Calculations on an unsupported 5-cation-layer ZrO<sub>2</sub> (-111) slab cleaved from the monoclinic P21/c phase (surface excess of 4 O per 44 Å² on each side, as peroxo species) with one-shot HSE06 on r2SCAN+rVV10 orbitals and geometries (remark: not checked against measurements; the k-mesh can miss a band edge) yield an ionisation energy (mean of both faces) of 8.29 eV, an electron affinity (mean of both faces) of 4.13 eV and a calculated band gap (counting any surface states) of 4.15 eV. Calculations on the gas-phase addition pathway from MoO<sub>2</sub>Br<sub>2</sub> + BH<sub>3</sub> to MoH(O)(BH<sub>2</sub>O)Br<sub>2</sub> with transition-state theory with Eckart tunneling on PW6B95-D3(BJ)//ωB97X-D3(BJ) (remark: not checked against measurements; in ωB97M-V at 300 °C it's limited by collisions, so only an upper bound; overstated, as the saddle lies below the reactants; may be far slower at low pressure) yield a log10 of the rate constant in cm³ molecule⁻¹ s⁻¹ (100 °C, high-pressure limit) of -9.2, a log10 of the rate constant in cm³ molecule⁻¹ s⁻¹ (200 °C, high-pressure limit) of -9.2, a log10 of the rate constant in cm³ molecule⁻¹ s⁻¹ (300 °C, high-pressure limit) of -9.2 and a log10 of the rate constant in cm³ molecule⁻¹ s⁻¹ (400 °C, high-pressure limit) of -9.2. With rev-vdW-DF2, we obtain for an adlayer of NH on Ni-terminated δ-Ni2Si(100) (axes b < a < c) (1.05 nm² cell) (remark: the surface itself rearranges) a work function (11.5 per nm²) of 3.85 eV, a mean Bader charge per adsorbate (11.5 per nm²) of -1.16 e, a work function (13.4 per nm²) of 3.88 eV and a mean Bader charge per adsorbate (13.4 per nm²) of -1.14 e. With r2SCAN, we obtain for Cl substituting for Ni at the (111) twin boundary in MnP-type NiSi (substituting for Ni 0.6 Å from the boundary plane, one solute atom per 1.14 nm²) (remark: not checked against measurements; the solute relaxes over 1 Å off that site) a segregation energy from a substitutional site in bulk NiSi (negative if bound) of -1.47 eV. With r2SCAN, we obtain for the N_O defect in amorphous InGaZnO<sub>4</sub> with a low mass density of 5.24 g cm⁻³ (O site originally coordinated by two Ga at 1.80 and 1.87 Å and one Zn at 1.95 Å) (remark: a learned potential made the glass; not checked against measurements, and a related check on crystals missed; one site in one model) a reaction energy of filling the O vacancy (negative if favourable) (from ½N2, charge 0 when empty and -1 when filled, Fermi level at the conduction band minimum) of 0.75 eV and a reaction energy of filling the O vacancy (negative if favourable) (from ½N2, charge +2 when empty and -1 when filled, Fermi level at the conduction band minimum) of 1.08 eV. With r2SCAN+rVV10, we obtain for one CH4 molecule in hydrogenated amorphous SiC with 42 atomic percent hydrogen (simulated as Si<sub>40</sub>C<sub>44</sub>H<sub>60</sub>) (remark: not checked against measurements; the glass is a bond-switching model) a solution energy at the lowest site (from the free gas, negative if bound, median over 5 cells) of 0.09 eV and a solution energy at the lowest site with zero-point energy (from the free gas, negative if bound, median over 5 cells) of 0.18 eV. With transition-state theory on optB88-vdW//r2SCAN+rVV10, we obtain for the reaction Hf(NO3)4 → HfN4O12* (with its ring open) at a full inhibitor layer of bis(dimethylamino)dimethylsilane (bound by SiMe2(NMe2)2 → SiC6H17N2* + ½ H2; 1.9 per nm²) on clean Ru(0001) (in-plane cell area 1.57 nm², pressure of the gas 10 Pa) (remark: not checked against measurements; the inhibitors move aside, over an unknown barrier; with estimated vibrations) a Arrhenius activation energy of the reaction from the adsorbed state (250 °C) of 0.24 eV, a log10 of the rate constant of the reaction from the adsorbed state in s⁻¹ (250 °C) of 10.8, a log10 of the reverse rate constant in s⁻¹ (250 °C) of 2.3 and a log10 of the reaction probability per collision (250 °C) of 0.0. Calculations on the reaction Ru(dmpd)* + H2 → RuH* + Hdmpd on amorphous SiO2 with 4.1 OH per nm², carrying the product of O-H* + Ru(dmpd)2 → O-Ru(dmpd)* + Hdmpd (surface cell area 1.45 nm²) with r2SCAN+rVV10 (remark: one patch of a glass that a learned potential made; the precursor's own reaction is doubtful; the slab has a lower form) yield a zero-point correction to the transition-state energy (relative to the separated reactants) of 0.12 eV. With r2SCAN, we obtain for oxygen vacancy (V_O) in amorphous indium gallium zinc oxide with In:Ga:Zn = 1:3:2 (averaged over oxygen sites bound to 1 indium, 1 gallium and 2 zinc atoms) (remark: a learned potential made the glass; not checked against measurements) an energy relative to the average O site (charge +2) of 0.04 eV. Calculations on a surface Co atom (bonded to 7 Si, and to Al of the adsorbate; 0.6 Å below the adsorbate-free surface's top heavy atom; one of 3 alike) beside reacted AlEt3 (split into C2H5Al (on Co and Si) and 2 × C2H5 (on Si)) on CoSi<sub>2</sub>(111) without adsorbates, its outer trilayer consisting of one Co plane between two Si planes (areal coverage of 0.91 per square nanometer) with RPBE ΔSCF on r2SCAN+rVV10 geometries (remark: its lab check passed, but had no case like this; other products may be lower) yield a core-level Co 2p3/2 binding-energy shift (relative to the substrate's own line) of -0.32 eV. With DD-r2SCAN, we obtain for an interstitial tungsten atom in wurtzite gallium nitride (spin magnetic moments of 1 and 0 μB in charge states +1 and 0, respectively) (remark: the same atoms are lower as another defect) a mass-weighted displacement ΔQ between the charge states (+1/0) of 2.32 amu^½ Å and a largest displacement of an atom between the charge states (+1/0) of 0.10 Å. Calculations on the reaction AlH(iPr-amd)* → AlH* + iPr-amd* on Al-terminated θ-CuAl2(001) (iPr-amd: N,N'-diisopropylacetamidinate) with rev-vdW-DF2 (remark: the saddle has no imaginary mode on a rigid slab) yield a Al-N distance in the transition state (breaking bond) of 3.14 Å and a zero-point correction to the forward barrier of -0.05 eV. Calculations on the reaction O-H* + Hf(OtBu)4 → O-Hf(OtBu)3* + tBuOH (Hf(OtBu)4 = tetrakis(tert-butoxo)hafnium) on amorphous Al<sub>2</sub>O<sub>3</sub> with 7.2 OH/nm² (in-plane cell area 2.22 nm², pressure of the gas 10 Pa) with transition-state theory on ωB97M-V//r2SCAN+rVV10 (remark: r2SCAN+rVV10 missed its lab check on sticking probabilities; an approximate top, which may be no true saddle; includes a surface proton's move; one patch of a glass that a learned potential made; other bonds change too; the slab has a lower form) yield a log10 of the net rate per site in s⁻¹, ignoring competing reactions (150 °C) of 4.1, a log10 of the net rate per site in s⁻¹, ignoring competing reactions (250 °C) of 4.0, a log10 of the net rate per site in s⁻¹, ignoring competing reactions (350 °C) of 4.0 and a log10 of the net rate per site in s⁻¹, ignoring competing reactions (450 °C) of 4.0. With harmonic transition-state theory on RPBE//rev-vdW-DF2, we obtain for CH<sub>3</sub>OH(ads) → CH<sub>2</sub>OH(ads) + H(ads) on Rh(111) at a CH<sub>2</sub>CHCH<sub>2</sub> precoverage of 3.0 nm⁻² (supercell area of 1.01 nm²) (remark: the reactant is unbound in this method, so this means little) a log10 of the forward rate constant in s⁻¹ (200 °C) of 1.3, a log10 of the forward rate constant in s⁻¹ (300 °C) of 3.1 and a log10 of the forward rate constant in s⁻¹ (400 °C) of 4.3. With LC-ωPBE, we obtain for an In dangling bond (backed by two P and one O) near the interface of Al2O3 on In-terminated InP(001) (0.4 Å into the InP from interface 2, the lower cation-terminated (001) face of InP against Al2O3, total charge 0, reaction: In• + H2O → In-OH + H) (remark: one path at one site in one model; the released atom ends up bonded, not free; the products have a lower arrangement; not checked against measurements) an energy of the final state relative to the neutral dangling bond alone and H2O in the gas of 0.39 eV. With scalar-relativistic r2SCAN, we obtain for a pair of neutral La atoms in vacuum (most stable electronic state found) a highest occupied orbital energy (0.35 Å apart) of -2.59 eV, a highest occupied orbital energy (0.4 Å apart) of -3.16 eV, a highest occupied orbital energy (0.45 Å apart) of -2.47 eV, a highest occupied orbital energy (0.5 Å apart) of -2.74 eV, a highest occupied orbital energy (0.6 Å apart) of -2.69 eV and a highest occupied orbital energy (0.7 Å apart) of -3.69 eV. With r2SCAN with HSE06 band edges + a hydrogenic model with r2SCAN's band mass, we obtain for gadolinium on the zinc site in inverse spinel zinc orthostannate [P4<sub>1</sub>22] (4c Wyckoff site, 4-fold coordinated by oxygen at 1.99 Å on average, optimal growth conditions for incorporation, gadolinium and zinc chemical potentials of -5.69 and -0.48 eV relative to the pure elements) (remark: the guest's 4f shell is frozen; not checked against measurements) a formation energy with Fermi level at valence band top (charge 0) of 1.58 eV. Calculations on a free-standing [2-1-10] nanowire (d = 1.14 nm) of tantalum nitride [P-6m2] (wire stoichiometry Ta<sub>14</sub>N<sub>14</sub>, 28 atoms in the 1D unit cell) with r2SCAN (remark: magnetic here, unlike the bulk, perhaps spuriously) yield a largest atomic magnetic moment of 0.50 μB, a lowest atomic magnetic moment (negative if opposed to the largest) of -0.37 μB and a net sum of the atomic magnetic moments (per 28-atom cell) of 0.22 μB. With r2SCAN, we obtain for wurtzite GaN with titanium substituted on 12.5% of cation sites and a compensating cation-vacancy concentration of 4.17% of cation sites (σ = 0, single SQS configuration, Ga<sub>40</sub>Ti<sub>6</sub>N<sub>48</sub>) (remark: not checked against measurements) a lattice constant a of 3.203 Å and a lattice constant c of 5.178 Å. With RPBE//rev-vdW-DF2, we obtain for breakdown of Co(CH<sub>2</sub>CCH<sub>2</sub>)(CO)<sub>2</sub> already adsorbed on cobalt (0001) into Co(CO)<sub>2</sub>* and CH<sub>2</sub>CCH<sub>2</sub>* (remark: this method puts whole depositions too far uphill; the program warned about an electronic state) a reaction energy (each species adsorbed separately) of -0.09 eV. With HSE06 on r2SCAN+rVV10 geometries, we obtain for polar orthorhombic ZrO<sub>2</sub> (space group Pca2_1) with 6.25% of the cations replaced by In and 6.25% by Ta (zero stress, one Zr<sub>28</sub>In<sub>2</sub>Ta<sub>2</sub>O<sub>64</sub> SQS supercell, coherent switching, oxygen moving across the cation planes, Pbcm pathway) a calculated band gap (at the transition state) of 5.28 eV. Calculations on interstitial H at the coincidence interface of C54 TiSi2(001) with Ta-terminated WC-type TaN(0001) (solute density one per 1.38 nm², 7:19 coincidence cell, 4.2° rotation, TaN strained by -1.2% and -1.8%, cell setting with a shortest and c longest) with r2SCAN (remark: this method missed its lab check; an idealized interface, with no sites tried inside the TaN; the host has moments that may be an artifact; the conductor would break within itself first) yield a Rice-Wang change in the work of separation per solute atom (negative if embrittling) (solute on the TaN fracture surface) of -1.31 eV and a change in the work of separation per area (solute on the TaN fracture surface) of -0.15 J/m². Calculations on CH<sub>3</sub>CHCH<sub>2</sub>* on Si-terminated Mo<sub>3</sub>Si(110) with rev-vdW-DF2 (remark: this method missed its lab check) yield an adsorption energy (negative if bound) of -0.76 eV and a formation energy (against CH4(g) and H2(g)) of 2.08 eV. Calculations on the substitutional Si-S pair (both on Cu sites) in copper [Fm-3m] (pair at r = 5.24 Å, sites 5.05 Å apart in the undistorted lattice, 1 matrix atom neighbouring both, periodic cell of 108 sites) with PBEsol on rescaled r2SCAN geometries (remark: the same calculation in r2SCAN missed its lab check on indium's pairs in Cu and Ag) yield a binding energy (positive if they attract) of -0.017 eV.